orthorhombic Ca2Sn3 in Cmce, no. 64; DFT-r2SCAN; real part of the dielectric function at 633 nm -0.71; imaginary part of the dielectric function at 633 nm 16
orthorhombic K2ZrSe3 in Cmcm, no. 63; r2SCAN+rVV10 shifted to the HSE06 gap; RI (long-wavelength limit) 2.25; optical dielectric constant 5.07; refractive index at a wavelength of 589 nm 2.66; optical anisotropy Δn in the long-wavelength limit 0.229; optical anisotropy Δn (589 nm) 0.900; direct absorption onset at α = 1 μm⁻¹ 2.01 eV
beta-GaO(OH) in Pmn21, no. 31; DFT-r2SCAN; G 101 GPa; E-modulus 249 GPa; Poisson's ratio (μ) 0.23; crystal density 5.41 g/cm^3; bulk modulus (K) 150 GPa; A^U 0.22; vs expt.: GaO(OH) (phase not stated): density = 5.23 g/cm³ (orthorhombic)
monoclinic ZnMnGa4S8 in C2, no. 5; DFT-r2SCAN; dNN(Ga–S) 2.28 Å; dNN(Zn–S) 2.35 Å; dNN(Mn–S) 2.40 Å
rhombohedral CsRb2KAu4 in R-3m, no. 166; DFT-HSE06; computed band gap 0.38 eV
trigonal Cs2KBi2Br9 in P-3m1, no. 164; r2SCAN+rVV10; m* of holes parallel to the (001) plane 2.0 m0; hole mass parallel to the c-axis 0.74 m0
rhombohedral Na2PbVBr6 in R3, no. 146; r2SCAN+U+rVV10; electron effective mass mn* (density of states) 1.8 m0; 300 K effective density of conduction-band states NC 6e+19 cm⁻³; splitting between the lowest CB and the next like-spin CB 0.17 eV; E_CBM(opposite spin) − E_CBM 0.45 eV; hole effective mass mh* 6.7 m0; density-of-states mass md* for holes 6.9 m0
triclinic Ni(H3PO4)2(H2PO4)2 in P-1, no. 2; r2SCAN+U+rVV10; 2p orbital population per O atom (occupied states) 5.0; DOS-weighted average of E − E_VBM over occupied O 2p states -3.33 eV
rhombohedral Ni3Zn2P in R-3m, no. 166; DFT-r2SCAN; 3d orbital population per Ni atom (occupied states) 8.9; occupied Ni 3d band centre relative to EF -2.34 eV; 3d orbital population per Zn atom (occupied states) 10; occupied Zn 3d band centre relative to EF -7.69 eV; 3p orbital population per P atom (occupied states) 4.0; occupied P 3p band centre relative to EF -5.86 eV
orthorhombic Zr2Zn3In3 in Pmmm, no. 47; DFT-r2SCAN; N(EF) 0.27 per eV per atom
BaSnS2 in Pmn21; r2SCAN+rVV10; electron effective mass mn* (density of states) 1.0 m0; 300 K effective density of conduction-band states NC 2.7e+19 cm⁻³; energy separation between the two lowest conduction bands 0.17 eV; hole effective mass mh* 0.59 m0; density-of-states mass md* for holes 1.0 m0; effective density of states at the valence band edge at room temperature 2.6e+19 cm⁻³
orthorhombic Ce(CN2)F in Cmcm, no. 63; DFT-r2SCAN; principal EFG component Vzz at the C site -4.19 ×10²¹ V/m²; electric field gradient asymmetry η at the carbon nucleus 0.02; principal EFG component Vzz at the N site 1.01 ×10²¹ V/m²; electric field gradient asymmetry η at the nitrogen nucleus 0.77; magnitude of the N quadrupole coupling constant 0.499 MHz; highest ν_NQR(N) 0.470 MHz